Crystal, Symmetry, Method, Tuned short-range Fock exchange fraction α [%], Spread of the WF selected for tuning [Å²]
CaIn2Se4, No. 66, an optimally tuned hybrid (PBE-based), 32.4, 2.35